DFT results

Task: estimate the PBEsol result for CuBiSCl$_2$ [Cmcm] (-3% uniaxial strain along [010], other dimensions held) (remark: doubtful: it relaxed to a cell whose proportions differ from the given one's by over 8%).
Answer: strain energy per atom 3.237 meV atom⁻¹ and stress along the uniaxial loading direction (positive for tension) -1.786 GPa

Task: estimate the rigid-ion Morse (force field) result for MnZnO$_2$ [Pmc2$_1$] (-3% biaxial strain in the (001) plane, other dimensions held).
Answer: strain energy per atom 20.56 meV atom⁻¹ and mean in-plane stress σ$_∥$ (positive = tensile) -9.257 GPa

Task: estimate the PET-OMat-S+D3(BJ) (machine-learned potential) result for La$_2$SSe$_2$ [P$\bar{6}$m2] (-1.5% biaxial strain in the (10-10) plane, other dimensions held).
Answer: strain energy per atom 5.396 meV atom⁻¹ and mean in-plane stress σ$_∥$ (positive = tensile) -1.763 GPa

Q: What does PBE give for hexagonal Rb$_3$As (+2% biaxial strain in the (0001) plane, other dimensions held)?
A: The strain energy per atom is 2.856 meV atom⁻¹ and the mean in-plane stress σ$_∥$ (positive = tensile) is 0.482 GPa.

Q: What does PBEsol give for Pb2ZrTiO6 [Pmm2] (+2.25% biaxial strain in the (010) plane, other dimensions held)?
A: The strain energy per atom is 9.697 meV atom⁻¹ and the mean in-plane stress σ$_∥$ (positive = tensile) is 4.712 GPa.

Task: estimate the PBE result for In$_{10}$GaSn [C2] (+1.2% biaxial strain in the (001) plane) (remark: doubtful).
Answer: strain energy per atom 0.958 meV atom⁻¹

Q: What does EAM (force field) give for Fe3CoPdNi7 [Pmm2] (+1.5% biaxial strain in the (001) plane, other dimensions held)?
A: The strain energy per atom is 5.096 meV atom⁻¹ and the mean in-plane stress σ$_∥$ (positive = tensile) is 4.514 GPa.

Q: What does MACE-MPA-0+D3(BJ) (machine-learned potential) give for Sr$_2$TiMnO$_6$ [Fm$\bar{3}$m] (+1.8% shear strain between [001] and [110])?
A: The strain energy per atom is 1.162 meV atom⁻¹ and the stress in shear is 1.783 GPa.

Q: What does MACE-MPA-0 (machine-learned potential) give for AuAg2PdIn [R3m] (-1.2% biaxial strain in the (0001) plane)?
A: The strain energy per atom is 1.603 meV atom⁻¹ and the mean in-plane stress σ$_∥$ (positive = tensile) is -1.197 GPa.

Task: estimate the r2SCAN result for In3GaN4 [Pm] (+2% uniaxial strain along [010]).
Answer: strain energy per atom 3.112 meV atom⁻¹ and stress along the uniaxial loading direction (positive for tension) 3.429 GPa

Q: What does PET-OMat-S (machine-learned potential) give for In3Ga2P5 [R3m] (+1.5% uniaxial strain along [11-20])?
A: The strain energy per atom is 1.468 meV atom⁻¹ and the stress along the uniaxial loading direction (positive for tension) is 1.315 GPa.

Q: What does r2SCAN give for InGa$_6$AlN$_8$ [Pm] (+1% biaxial strain in the (010) plane, other dimensions held)?
A: The strain energy per atom is 3.282 meV atom⁻¹ and the mean in-plane stress σ$_∥$ (positive = tensile) is 4.396 GPa.

Q: What does PET-OMAD-S (machine-learned potential) give for 2H-InAs (-2% uniaxial strain along [1-100])?
A: The strain energy per atom is 2.327 meV atom⁻¹ and the stress along the uniaxial loading direction (positive for tension) is -1.292 GPa.

Task: estimate the PET-OMat-S (machine-learned potential) result for Ga [Cmce] (-2% uniaxial strain along [010]).
Answer: strain energy per atom 1.931 meV atom⁻¹ and stress along the uniaxial loading direction (positive for tension) -1.479 GPa

Q: What does PET-OMat-S (machine-learned potential) give for RbAgAu$_6$S$_4$ [Cm] (-1% uniaxial strain along [010])?
A: The strain energy per atom is 1.366 meV atom⁻¹ and the stress along the uniaxial loading direction (positive for tension) is -1.562 GPa.

Q: What does PBEsol+D3(BJ) give for α-MgCl2 [R-3m] (+1% biaxial strain in the (0001) plane)?
A: The strain energy per atom is 0.757 meV atom⁻¹ and the mean in-plane stress σ$_∥$ (positive = tensile) is 0.854 GPa.

Task: estimate the PBE result for hawleyite (CdS) (+1.5% biaxial strain in the (111) plane, other dimensions held).
Answer: strain energy per atom 4.406 meV atom⁻¹ and mean in-plane stress σ$_∥$ (positive = tensile) 1.747 GPa

Task: estimate the PET-OMAD-S (machine-learned potential) result for Ta$_3$SiC$_4$ [P$\bar{4}$3m] (+1.5% shear strain between [001] and [110]).
Answer: strain energy per atom 0.648 meV atom⁻¹ and stress in shear 1.170 GPa

Q: What does PBEsol give for Li$_2$TaNbO$_6$ [R3] (-0.8% uniaxial strain along [11-20])?
A: The strain energy per atom is 0.481 meV atom⁻¹ and the stress along the uniaxial loading direction (positive for tension) is -1.508 GPa.

Task: estimate the PET-OMAD-S+D3(BJ) (machine-learned potential) result for Sc2GaAlS6 [R3] (+2% uniaxial strain along [0001], other dimensions held).
Answer: strain energy per atom 2.875 meV atom⁻¹ and stress along the uniaxial loading direction (positive for tension) 2.427 GPa

Q: What does PBE give for ordered Sc$_{0.125}$In$_{0.875}$N [C2/m] (-1% uniaxial strain along [001])?
A: The strain energy per atom is 1.071 meV atom⁻¹ and the stress along the uniaxial loading direction (positive for tension) is -2.542 GPa.

Q: What does PBEsol give for Cs$_4$LiAgV$_2$O$_8$ [Cm] (+1.5% uniaxial strain along [100])?
A: The strain energy per atom is 0.274 meV atom⁻¹ and the stress along the uniaxial loading direction (positive for tension) is 0.394 GPa.

Task: estimate the r2SCAN result for PtSn$_4$ [Ccce] (+3% uniaxial strain along [001], other dimensions held) (remark: doubtful: the k-mesh, or the interpolation on it, may be too coarse).
Answer: strain energy per atom 8.477 meV atom⁻¹ and stress along the uniaxial loading direction (positive for tension) 3.692 GPa

Task: estimate the LDA result for GeBiSbTe₄ [No. 160] (uniaxial strain ε = -0.8% along [11̄00]).
Answer: strain energy per atom 0.325 meV atom⁻¹ and stress along the uniaxial loading direction (positive for tension) -0.372 GPa